Task: estimate the r²SCAN result for Al2ZnSe4 (space group Cmcm, No. 63).
Answer: formation energy -0.71 eV/atom

Q: What does r²SCAN give for Fe6Hf3H8 (space group I4_1/a, No. 88)?
A: The formation energy is -0.17 eV/atom.

Q: What does HSE give for Mo2O5 (space group P-1, No. 2)?
A: The formation energy is -1.88 eV/atom.

Q: What does r2SCAN+rVV10 give for NiHfAs2 (space group P4/nmm, No. 129)?
A: The formation energy is -0.72 eV/atom.

Task: estimate the r2SCAN+rVV10 result for YRhOsS5 (space group C2/m).
Answer: formation energy -1.01 eV/atom

Task: estimate the r2SCAN+U result for thortveitite-type Co2As2O7.
Answer: formation energy -1.42 eV/atom

Q: What does r²SCAN give for white tin (Sn)?
A: The formation energy is 0.13 eV/atom.
Measurements on Sn (grey, Fd-3m) find a formation enthalpy of -2 kJ/mol, or -0.021 eV/atom (298 K).

Task: estimate the r²SCAN result for CrNb6O4 (space group I4mm).
Answer: formation energy -1.55 eV/atom